Calculated properties

r²SCAN gives Y8IrGa2 [C2/m] a zz component of the Ir electric-field-gradient tensor in its principal axis system of -3.72 ×10²¹ V/m², an electric field gradient asymmetry η at the iridium nucleus of 0.20, a size of the Ir NMR quadrupolar coupling CQ of 73.4 MHz and a frequency of the uppermost Ir NQR line of 36.9 MHz.
r²SCAN predicts that orthorhombic AuFrTl2 [Cmcm, No. 63] has a zz component of the Au electric-field-gradient tensor in its principal axis system of 14.6 ×10²¹ V/m², an electric field gradient asymmetry η at the gold nucleus of 0.68, a size of the Au NMR quadrupolar coupling CQ of 193 MHz and a frequency of the uppermost Au NQR line of 104 MHz.